When CH3CCHCCH2* → CH3CCHCCH* + H* on the Al-terminated NiAl(100) surface is calculated with RPBE//rev-vdW-DF2, the Ea from the adsorbed reactant is 1.12 eV.
When the etch reaction CoO(s) + 2 HCl(g) + 2 pyridine(g) → CoCl2(py)2(g) + H2O(g) (py = pyridine) of bulk CoO crystal in Fm-3m is calculated with RPBE//r²SCAN+rVV10 (remark: only r2SCAN+rVV10 has a lab check's verdict), the overall ΔE per removed atom is -2.21 eV.
We ran ωB97M-V/SMD//B3LYP-D4 on the third intermediate in the aqueous cleavage of the Si-N bond of Si(NH2)2(OH)-NHSiH3 (a cluster model of silicon nitride) by water (2 further explicit waters, in pure water, associative path; at this point: adduct) and found that its Wiberg bond index of the Si–N bond to the leaving group is 0.38, its q_IAO(central Si) is 1.75 e and its net atomic charge of the leaving N from IAO population analysis is -0.93 e.
When an In atom (neighbours O at 2.11, 2.12, 2.13, 2.24, 2.26 and 2.34 Å; nearest metal Zn at 2.94 Å; 2.69 Å from the defect) at interstitial H (charge +1; as a hydroxyl; nearest metals Zn at 2.5 Å, Zn at 2.5 Å, In at 2.7 Å, In at 2.7 Å and In at 2.8 Å) in a-In-Zn-O (cation ratio In:Zn = 5:1) is calculated with LAK ΔSCF on r²SCAN geometries (remark: not checked against measurements; a learned potential made the glass; without the cell's charged background, about 0.2 eV higher per unit of positive charge), the indium 3d core-level binding energy minus its mean value in the film without defects is -0.20 eV.
When inward migration of H at the Al3Ti(110) surface with Al termination (the most weakly bound atom of an adsorbed layer of 10.0 H atoms/nm² (7 per cell), with the others left on the surface, from its most stable site up to 2.15 Å deep to that 2.15 to 5 Å deep, no tunneling) is calculated with BEEF-vdW + harmonic transition-state theory on rescaled rev-vdW-DF2 geometries and vibrations (remark: not checked against measurements), the lg(k/s⁻¹) at 200 °C is 2.7, the lg(k/s⁻¹) at 300 °C is 4.6 and the lg(k/s⁻¹) at 400 °C is 5.8.
When interstitial O in amorphous In-Ga-Zn oxide (In:Ga:Zn = 2:1:1) (at a site where it rests at charge 0 as a peroxide ion, with O bonded to Ga at 2.01 Å, In at 2.18 Å, and O bonded to In at 2.20 Å, In at 2.21 Å, In at 2.60 Å) is calculated with r²SCAN (remark: a learned potential made the glass; not checked against measurements, and a related check on crystals missed; one site in one model; includes a lasting rearrangement of the glass), the (2-/0) CTL above the VBM is 0.74 eV.
We ran HSE06 on r²SCAN geometries on an O atom (bonded to 1 In and 2 Ga; 3.71 Å from the defect) at an O vacancy holding one H (charge -1; as H on metal; the missing O was bonded to 1 In and 3 Ga; nearest metals Ga at 1.7 Å, Ga at 1.9 Å, Ga at 2.2 Å, In at 2.5 Å and Ga at 3.4 Å) in a-In-Ga-O (cation ratio In:Ga = 1:2) (remark: such values missed their lab check; a learned potential made the glass; it may ionize in a larger cell; metals trap two of the electrons, and in HSE06 such forms are almost never as stable as charge +1) and found that its C_Q (e²qQ/h) of ¹⁷O is 5.61 MHz.
We ran HSE06 on copper at the lanthanum position in A-La2O3 (net spin 2 μB at charge +2 and 1 μB at charge +1) (remark: it has rearranged away from the named sites; the same atoms are lower as another defect) and found that its mass-weighted lattice relaxation ΔQ between the +2 and +1 charge states is 3.72 amu^½ Å and its largest atom displacement on changing charge state, +2/+1 is 0.18 angstrom.